DFT results

Formula, Case, Functional, Remark, Result
Mo(110) (clean surface), "O atom (bonded to C and Hf, and to Mo of the surface; one of 3 alike) of intact adsorbed Hf(OMe)4, adsorbate coverage of 0.89 per nm²", r²SCAN ΔSCF on r²SCAN+rVV10 geometries, not checked against measurements, "core-level O 1s binding-energy shift (relative to O bonded to C and Hf in gaseous Hf(OMe)4, after adding the adsorbate-free surface's work function) -0.68 eV; initial-state part of the O 1s shift (relative to O bonded to C and Hf in gaseous Hf(OMe)4, after adding the adsorbate-free surface's work function) 1.88 eV; final-state (screening) part of the O 1s shift (relative to O bonded to C and Hf in gaseous Hf(OMe)4, after adding the adsorbate-free surface's work function) -2.56 eV"
α-quartz GeO₂, "vacant Ge site, charge -2, atom: O with 2 Ge at 1.75 to 1.91 Å, part of the defect", PBEsol ΔSCF on r²SCAN geometries, such values missed their lab check, O 1s binding energy shift with respect to the pristine bulk -2.49 eV
amorphous Ga2O3, "random atom, defect-free", LAK ΔSCF on r²SCAN geometries, not checked against measurements; a learned potential made the glass, "mean O 1s core-level binding-energy shift over 32 sites (relative to the O mean in the defect-free film) -0.02 eV; O 1s BE shift vs. the defect-free film's O mean (lowest of 32 sites) -1.10 eV; ΔBE(O 1s) relative to the O mean in the defect-free film (max of 32 sites) 0.55 eV; dispersion (1 s.d.) of oxygen 1s core-level shifts among 32 sites 0.41 eV; average O 1s chemical shift for oxygen bonded to 3 Ga (28 sites, relative to the mean oxygen binding energy in the defect-free film) -0.02 eV; average O 1s chemical shift for oxygen bonded to 4 Ga (4 sites, relative to the mean oxygen binding energy in the defect-free film) -0.03 eV"
amorphous InGaZnO4, "O atom (neighbours Zn at 1.93 Å (which has 4 O), Zn at 2.04 Å (4 O), Zn at 2.09 Å (5 O), In at 2.13 Å (5 O); 2.58 Å from the defect) at an O vacancy holding one H (charge +1; as H on metal; the missing O was bonded to 2 In, 1 Ga and 1 Zn; nearest metals Ga at 2.0 Å, In at 2.3 Å, Zn at 2.3 Å, In at 2.4 Å and Zn at 3.3 Å)", r²SCAN ΔSCF, "not checked against measurements; a learned potential made the glass; without the cell's charged background, about 0.2 eV higher per unit of positive charge", O 1s BE shift vs. mean O BE of the defect-free film 0.40 eV